[r2SCAN] Li2SrC3 (I4/mmm): ΔEf = -0.18 eV per atom
[r2SCAN] ordered Ta0.25Nb0.75N (P-6), Cu at infinite dilution: solution enthalpy ΔH_sol of copper = 1.99 eV, solution energy of Cu referenced to its chemical potential at saturation = 1.99 eV, ΔV_rel(Cu) = -2.2 Å3, ΔH_sol(saturation) − ΔH_sol(elemental reference) = 0.00 eV
[r2SCAN] Hf6C5 (C2/m): ΔEf = -1.04 eV per atom
[RPBE] Hf4N5 (I4/m), slab: large (remark: −0.24 eV on another face): adsorption energy of atomic hydrogen at the GGA-RPBE level = 0.11 eV
[r2SCAN+rVV10] La4Si2TeS (R-3m), (01-15) surface: electron work function = 3.69 eV
[r2SCAN] W26C27 (Amm2), (010)-oriented surface: surface energy = 3.34 J m⁻²
[r2SCAN] Hf9Ta7N24 (Pm), (10-2)-oriented surface: surface energy = 1.80 J m⁻²
[r2SCAN] LiV6O7 (C2/m): theoretical density = 5.32 g/cm^3, formation energy with respect to competing phases = 29 meV atom⁻¹, cohesive energy (E_coh) = 5.87 eV per atom, DOS(EF) = 0.37 per eV per atom
[r2SCAN] CeGeAsO6 (P312): ΔEf = -2.27 eV per atom
[r2SCAN+rVV10] Rb3Zr2I7 (P2/m): bulk modulus = 18 GPa
[r2SCAN] TlBiSi2O6 (C2/c): theoretical density = 6.62 g/cm^3, formation energy with respect to competing phases = 93 meV atom⁻¹, cohesive energy (E_coh) = 5.29 eV per atom
[LDA] Zr2IrAu2Zn (Amm2), (100)-oriented surface: surface energy = 1.48 J m⁻²
[r2SCAN+rVV10] EuHg7Zn8Se8S8 (R3m) (remark: the magnetic order is undecided): maximum local moment m_max = 6.68 μB, magnetization = 0.10 T, ferromagnetic stabilization energy relative to the lowest competing magnetic order = 0.0 meV per magnetic atom
[r2SCAN+rVV10] CdIn4Sb4S (R3m), neutral S vacancy, S-rich: formation enthalpy = 2.32 eV
[r2SCAN] BaSr2Sc6Zr6Sb6S3 (Pmmn): bulk modulus = 72 GPa
[r2SCAN] Na2Zr9C6O6 (C2/m): cell volume per atom = 13.4 Å³ per atom